DFT results

Pm-3m VRh3(100)/Fm-3m Ni(100) stack / r2SCAN+rVV10 / work of separation 4.95 J/m² / shortest interfacial contact distance 2.33 angstrom / Φ(VRh3) − Φ(Ni) -0.12 eV
P4_2/n Hf3Ge(100)/I4_1/a CaWO4(001) stack / r2SCAN+rVV10 (remark: this method failed a lab check: work of separation) / work of separation 2.21 J/m²
P-3m1 Ag2F(01-11) on P-3m1 CaMg2Sb2(0001) / r2SCAN+rVV10 (remark: this method failed a lab check: work of separation) / work of separation 1.43 J/m²
F-43m BAs(100)/I4/mmm Ba2SnO4(001) stack / r2SCAN+rVV10 / work of separation 1.25 J/m² / shortest interfacial contact distance 1.37 angstrom / interfacial dipole 3.96 eV
P4mm PbTiO3(100) on P42/nmc ZrO2(001) / r2SCAN+rVV10 / work of separation 1.60 J/m² / shortest interfacial contact distance 1.92 angstrom / interfacial dipole -0.76 eV
Fe(110) on TiN(110) (rock salt structure) / r2SCAN+rVV10 / work of separation 3.73 J/m² / min(W_sep, 2γ_metal) 3.73 J/m² / contact angle 72 deg / equilibrium interfacial distance d0 1.96 angstrom
Zn(0001)–Li2O(111) (antifluorite structure) interface / r2SCAN+rVV10 (remark: this method failed a lab check: a work of adhesion's change between two substrates) / work of separation 0.54 J/m² / min(W_sep, 2γ_metal) 0.54 J/m² / contact angle 94 deg
P2_1/m TaSe3(001)/Pm-3m YbPd(110) stack / r2SCAN+rVV10 / work of separation 1.77 J/m² / shortest interfacial contact distance 2.48 angstrom / Φ(TaSe3) − Φ(YbPd) 2.40 eV
P6_3/mmc AuSn(0001)/P6/mmm NbB2(10-11) stack / r2SCAN+rVV10 / work of separation 1.57 J/m² / shortest interfacial contact distance 2.17 angstrom / Φ(AuSn) − Φ(NbB2) -0.26 eV
I4_1md TaP(101)/I4_1/amd TiO2(101) stack / r2SCAN+rVV10 (remark: this method failed a lab check: work of separation) / work of separation 1.06 J/m²
Pm-3m FeCo(110)/Pnma LaFeO3(100) stack / r2SCAN+rVV10 (remark: this method failed a lab check: work of separation) / work of separation 1.91 J/m²
P6_3/mmc Lu(10-10)/R3m BaTiO3(11-20) stack / r2SCAN+rVV10 (remark: this method failed a lab check: work of separation) / work of separation 2.57 J/m²